Simulation summary

At the r2SCAN level, the 13 O atoms (those within 4 Å of the defect) at an O vacancy (charge 0; the missing O was bonded to 1 In, 1 Ga and 2 Zn; nearest metals Zn at 1.8 Å, Ga at 1.9 Å, In at 2.0 Å, Zn at 2.5 Å and Zn at 3.7 Å) in amorphous InGaZnO4 quenched at 270 K/ps (remark: not checked against measurements; a learned potential made the glass) shows a mean O 1s ΔBE (initial state, same atoms, defective minus defect-free) of 0.06 eV.